| Formula | Symmetry | System | Method | Remark | Result |
|---|---|---|---|---|---|
| bare Al(111) surface | - | ordered monolayer of the alkyne C12H5F17 (R-C≡CH → RCC* + ½ H2, R = 1H,1H,2H,2H-perfluorodecyl), 2.42 molecules/nm², 1 per cell | rev-vdW-DF2 | this kind of calculation missed its lab check; such changes were mostly too negative; a thicker slab binds a little more weakly | work function shift ΔΦ on coating 0.09 eV |
| otherwise H-covered Si(110) | - | reaction PH2* + H* → PH* + H2(g) (elimination from an adsorbed fragment; the group's H leaves with the other site's H) at two bonded surface atoms (Ge-PH2 and Ge-H), 1.25 nm² cell | HSE06-D3(BJ)//r2SCAN+rVV10 | its k-points omit Γ, so the gap may be too wide; the path's product lies well above the lowest | calculated thin-slab band gap including surface states after the reaction and removal of any gaseous product 1.42 eV; energy of the slab's highest occupied state with respect to vacuum after reaction and desorption of any gaseous byproduct -5.29 eV; E_LUMO − E_vac of the slab after reaction, with any gaseous byproduct removed -3.87 eV |
| amorphous ternary oxide containing gallium and zinc in a mole ratio of 1 to 2 | - | Zn atom (bonded to 4 O; 3.49 Å from the defect) at an O vacancy (charge 0; the missing O was bonded to 1 Ga and 3 Zn; nearest metals Zn at 1.4 Å, Ga at 1.7 Å, Zn at 2.5 Å, Zn at 2.7 Å and Zn at 2.8 Å) | HSE06 on r2SCAN geometries | such values missed their lab check; a learned potential made the glass; the sign means little, as η is near 1 | nuclear quadrupole coupling constant C_Q of ⁶⁷Zn 22.3 MHz |
| cuprite (Cu2O) | - | H_i–Zn_Cu complex, ground-state structure at each charge state q | HSE06 hybrid DFT | not checked against measurements | (0/+) charge transition level above the VBM 0.57 eV; linear pressure coefficient of ε(+1/0) − E_VBM 0 meV/GPa; d[EC − ε(+1/0)]/dP 23 meV/GPa |
| baddeleyite-type HfO2 | - | N_i–Ti_Hf complex, spin magnetic moments of 0 and 1 μB in charge states +3 and +2, respectively, metastable in charge state +3 | DD-r2SCAN | such barriers missed their lab check, and real ones can be far lower | Marcus barrier for electron capture in charge state +3 2.22 eV |
| Ni2Al3 | P-3m1 | interstitial P, P takes a site of Al and pushes that atom out, under 1 bar each of PH3 and H2, if no compound forms | RPBE on rescaled r2SCAN geometries | not checked against measurements | log10 of the equilibrium concentration of dissolved P in atoms per host atom at 100 °C -13.3; log10 of the equilibrium concentration of dissolved P in atoms per host atom at 400 °C -7.0; log10 of the equilibrium concentration of dissolved P in atoms per host atom at 800 °C -3.9 |
| 4H-SiC | P6_3mc | point defect Be_Si, 4H polytype, charge -2, C3v symmetry, local vibrational mode: the highest of 3, mostly of atoms other than the defect's Be, in a phonon gap | r2SCAN meta-GGA | - | kinetic energy fraction of the mode localised on the largest contributor of the 3 C neighbours at 1.90 Å from the defect Be 0.16; fraction of the mode's kinetic energy on a C atom 1.91 Å from the defect's Be atom 0.16; fraction of the mode's kinetic energy on a C atom 1.90 Å from the defect's Be atom (2nd largest fraction among 3 such atoms) 0.14; kinetic energy fraction of the mode localised on the 3rd largest contributor of the 3 C neighbours at 1.90 Å from the defect Be 0.13 |
| Si(100)-(2×1):F with F–Si–Si–F dimers | - | surface Si atom (bonded to F and Si, and to F and Cl of the adsorbate; 0.7 Å below the adsorbate-free surface's top heavy atom) beside reacted ClF3 (split into Cl (on Si) and 3 × F (on Si)), at a coverage of 0.85/nm² | HSE06 ΔSCF on r2SCAN+rVV10 geometries | other products may be lower | Si 2p3/2 core ionization energy (relative to the vacuum level of the surface with no adsorbate, calibrated using one experimental peak) 108.72 eV; Si 2p3/2 CLS relative to the substrate component 3.00 eV |
| zinc-blende InP | - | point defect Ga_P, charge +4, atom: In with 3 P at 2.49 to 2.55 Å and 1 Ga at 3.07 Å, 3.0 Å from the defect | PBEsol ΔSCF on r2SCAN geometries | such values missed their lab check, which had only other elements; one k-point can split like atoms by about 0.3 eV; less sure, as charge may have moved towards the hole | In 3d BE shift vs. pristine crystal 1.23 eV |
| Ni | Fm-3m | step running along the [010] direction on the (100) facet, unreconstructed monolayer-high step modeled by a (701) vicinal slab with 12.1 Å terraces, at the Ni site having 9 neighbors within a radius of 2.94 Å | GGA-PBEsol | - | displacement u⊥ from the bulk lattice site (normal to the vicinal plane, positive outwards) 0.02 angstrom; mean signed deviation of bond lengths from their bulk values -0.5 %; centroid of the occupied d-projected DOS with respect to EF -1.81 eV; atomic moment μat 0.71 Bohr magnetons |
| Ni2Si | Pnma | point defect Co_Ni, energetically preferred site among the inequivalent ones | r2SCAN meta-GGA | not checked against measurements | solution energy of Co relative to bulk Co and bulk Ni 0.25 eV |
| reaction Pt(CH3)2(CO)2* → Pt(CH3)2(CO)* + CO* on Si-terminated PtSi(011) (axes b < a < c) precovered with 3.8 N(CH3)2 per nm² | - | surface cell area 1.58 nm² | rev-vdW-DF2 | - | dTS(Pt-C), breaking bond 3.02 angstrom; TS imaginary mode frequency with a frozen slab (absolute value) 71 cm^-1; net Bader charge on the adsorbate in the activated complex -1.01 e; ZPE correction to Ea,fwd -0.06 eV |
| amorphous InGaZnO_x (In/Ga/Zn molar ratio 1/1/4) | - | Ga atom (bonded to 4 O; 3.89 Å from the defect) at interstitial H (charge +1; as a hydroxyl; nearest metals Zn at 2.4 Å, Zn at 2.5 Å, Zn at 2.5 Å, Zn at 2.7 Å and In at 3.2 Å) | HSE06 on r2SCAN geometries | such values missed their lab check; a learned potential made the glass | ⁷¹Ga quadrupolar coupling constant C_Q 2.9 MHz |
| Zn-on-Hf substitutional defect near the amorphous HfO2/amorphous InGaZn4O7 heterointerface | - | 1.1 Å from interface 2 in a-HfO2, coordinated by 6 O | TASK | one site in one model; a metastable level in HSE06; involves a charge at which the stack's own anions bond to each other; the same calculation in HSE06 missed its lab check | 0/-1 trap level above the valence band edge of amorphous InGaZn4O7 0.30 eV |
| SiH(CH3)3* → Si(CH3)3* + H* on Ru(0001) precovered with 5.9 Cl/nm² | - | surface cell area 1.02 nm² | RPBE//rev-vdW-DF2 | the reactant is unbound in this method, so this means little | forward activation barrier from the adsorbed reactant 0.69 eV |
| reaction Hf(N(CH3)2)3(NH3)(Cp)* → Hf(HN(CH3)2)(N(CH3)2)2(NH2)(Cp)* on Hf/N-terminated HfN(100) | - | - | RPBE//rev-vdW-DF2 | this method puts whole depositions too far uphill | ΔEr (each adsorbed species calculated separately) -0.82 eV |
| wurtzite InN | P6_3mc | nitrogen monovacancy (V_N), q = +1, defect density 1×10²⁰ cm⁻³, without phonon-carrier scattering, orientational average | r2SCAN + T-matrix and Boltzmann transport | this method missed its lab check on dopants that give free carriers; the defect's scattering is probably a little low; a lower structure may have been missed; this charge state may not be the stable one | loss of lattice thermal conductivity (LTC) at 300 K 66 %; excess thermal resistivity at 300 K 16 m K/kW |
| C-type Y2O3 | - | Zr_Y–Ca_Y complex, charge +1, spin 1/2, on the Y site with 6 O at a mean 2.28 Å and the Y site with 6 O at a mean 2.28 Å, about C1 symmetry, nucleus: O with 3 Y at 2.30 to 2.54 Å and 1 Ca at 2.50 Å, with the most spin | HSE06 hybrid DFT | - | PAW-sphere p spin population of the atom 0.633 electrons |
| Cl diffusion along the coincidence interface of Ir(111) with Si-terminated 3C-SiC(111) | - | matched at 4:3 surface cells, rotated by 30°, SiC strained by 1.9% and 1.9% | r2SCAN meta-GGA | this method missed its lab check; an idealized interface | Cl–V pair migration energy along [-101] (Ir sites) 3.67 eV; Cl–V pair migration energy along [1-21] (Ir sites) 3.67 eV |
| amorphous Al2O3 layer between (110)-oriented tungsten electrodes with an additional 6.2 oxygen atoms per square nanometre | - | added W atom (bonded to 5 O at 1.88 to 2.53 Å and 1 W at 2.69 Å; 2.4 Å into the amorphous Al2O3 from the electrode's outer plane) at W on Al's site (2.4 Å into the amorphous Al2O3 from the electrode's outer plane) in a stack | r2SCAN ΔSCF | atoms' shifts narrowly missed their lab check; one small model of the interface; the stack has a lower, rebuilt form; includes a wider rearrangement of the stack; a final state screened by an electron from the metal, up to 1 eV under the poorly screened one | W 4f7/2 BE (vs. EF, calibrated to one measured line) 32.54 eV; ΔBE of W 4f (reference: mean line inside the electrode, defect absent) 1.43 eV |
| zinc-blende GaAs | F-43m | Ga on As's site next to N on As's site, charge -1, spin 1/2, about C1 symmetry, nucleus: Ga with 1 Ga at 2.45 Å and 3 As at 2.47 to 2.50 Å, 2.45 Å from the atom with the most spin | PBEsol on HSE06 geometries | - | atomic spin population (Voronoi partitioning) 0.057 electrons |
| densified a-SiO2 | - | reaction Si-O + HCl → Si-Cl + H-O of one molecule with one Si-O bond, post-reaction structure for a 1.63 Å scissile bond chosen as representative, where the attacked silicon had 4 O ligands and the leaving oxygen bound 2 Si at 124° to the bond | r2SCAN+rVV10 | the glass is a bond-switching model; the attacked bond doesn't fully break | partial charge of the attacked silicon from Bader analysis 3.20 e; Bader charge on the leaving O atom -1.53 e; q_Bader(Cl of the molecule) -0.75 e; AIM charge on the hydrogen atom being transferred 0.67 e |
| Ge(100)-(2×1):F with one F per dimer atom | - | etch step (*Ge)2(*GeF)GeF + H2O(g) → (*Ge)2(*GeF)Ge(OH) + HF(g) (H2O replacing F), 1.28 nm² surface cell | r2SCAN+rVV10 | not checked against measurements | E_ads = E(surface + reactant) − E(surface) − E(reactant) -0.76 eV; reaction energy from separated reactants to separated products 0.15 eV; reaction energy from separated reactants to adsorbed products -0.52 eV; desorption energy E_des of the volatile product 0.66 eV |
| gas-phase reaction CH2CCHNH2 → CHCCHNH + H2 | - | - | optB88-vdW//PBE0-D3(BJ) | the same calculation in ωB97M-V missed its lab check on main-group barriers | ΔH‡ at 298 K for one step 261.5 kJ/mol |